ordered Hg$_{0.5}$Zn$_{0.5}$S(11$\bar{2}$0) surface (P3m1), 5.9 Å film by PBEsol -> surface energy 0.29 J/m2
hcp hafnium metal(10$\bar{1}$0) surface, 21.9 Å film by WC -> density of states within about 0.2 eV of the Fermi level 1.036 states/eV per atom
CaPbF$_{4}$ (R$\bar{3}$m), under -1% of biaxial strain in the (0001) plane ({111} on the underlying cubic axes) by HSE06@PBE -> calculated widest gap near the Fermi level 5.811 eV, calculated gap between filled and empty levels 5.811 eV
Ge5SiAsP5, neutral P vacancy (site 2 of 5) in a sheet, 36-atom cell by PBE (remark: doubtful) -> work function 4.99 eV
Sb2SeTe2 (Cm) by rev-vdW-DF2 -> mean spacing of the layers 9.933 Å
Cr$_{2}$CO(11$\bar{2}$0) surface (P$\bar{6}$m2), 8.2 Å film by revPBE (remark: doubtful) -> work function 4.19 eV
YGaO$_{3}$ (R3c) by PBEsol -> hole mass (harmonic mean over directions) 2.412 m_e, shear modulus (Hill average) 68.68 GPa, Young's modulus (Hill average) 178.1 GPa, highest zone-centre vibration of the computed cell 666.6 cm⁻¹, energy of mixing from Y2O3 and Ga2O3 in the R-3c structure 3.455 meV/atom, Poisson's ratio (Hill average) 0.296
WMoN (I$\bar{4}$m2) by MACE-MPA-0 (machine-learned potential) -> energy of formation -0.19 eV/atom
TiAl$_{4}$(11$\bar{2}$0) surface (R$\bar{3}$m), 4.4 Å film by PBEsol -> work function 4.01 eV
Hf$_{3}$TaTi$_{4}$Si$_{8}$ (Pm), neutral titanium monovacancy (site 3 of 4), 32-atom cell by RPBE -> density of states within about 0.4 eV of the Fermi level 0.402 states/eV per atom
WSSe (Pm), isolated sheet, 1 layer by PBE+D3(BJ) -> energy of formation -0.64 eV/atom
MnNiF$_{4}$ (Cmmm) by revPBE -> largest spin moment on one atom 4.495 μB